Simulation summary

With RPBE ΔSCF on r²SCAN+rVV10 geometries, we obtain for a surface Al atom (bonded to 6 Ni and 2 Al, and to N of the adsorbate; 0.4 Å above the adsorbate-free surface's top heavy atom; one of 2 alike) beside intact adsorbed Hf(NMe2)4 on bare NiAl(110) (coverage 1.08 per nm²) (remark: its lab check passed, but had no case like this; its calibration, in a metal, may not carry over) a core-level Al 2p3/2 binding energy (from the Fermi level, calibrated to one measured line) of 72.68 eV.

With r²SCAN ΔSCF on r²SCAN+rVV10 geometries, we obtain for a surface Al atom (bonded to 6 Ru and 3 Al, and to Cl of the adsorbate; level with the adsorbate-free surface's top heavy atom; one of 2 alike) beside reacted GeCl4 (split into ClGe (on Ru) and 3 × Cl (on Al and Ru)) on pristine RuAl (110) facet (coverage 1.00 per nm²) (remark: its lab check passed, but had no case like this; its calibration, in a metal, may not carry over; other products may be lower) a core-level Al 2p3/2 binding energy (from the Fermi level, calibrated to one measured line) of 72.33 eV.

With HSE06 ΔSCF on r²SCAN+rVV10 geometries, we obtain for an Al atom (in AlClHO; bonded to O and Cl, and to 3 O of the surface) of the adsorbed product of the step O-AlCl2* + H2O → O-AlCl(OH)* + HCl (earlier: AlCl3 monomer binds at O-H and loses Cl as HCl) on hydroxylated α-Al2O3(0001), with 15.3 bridging OH per nm² (coverage 0.73 per nm²) (remark: its lab check passed, but had no case like this; its calibration, in a metal, may not carry over; the product may have lower forms) a core-level Al 2p3/2 binding energy (from the vacuum level of the adsorbate-free surface, calibrated to one measured line) of 78.16 eV.

Calculations on an Al atom (bonded to C and 2 Cl, and to O of the surface) of intact adsorbed AlMeCl2 on amorphous SiO$_2$ with 4.1 OH groups/nm² (coverage 0.69 per nm²) with PBEsol ΔSCF on r²SCAN+rVV10 geometries (remark: its lab check passed, but had no case like this; one small patch, and a learned potential made the glass; the surface is metastable, as it has a lower form; its calibration, in a metal, may not carry over) yield a core-level Al 2p3/2 binding energy (from the vacuum level of the adsorbate-free surface, calibrated to one measured line) of 80.01 eV.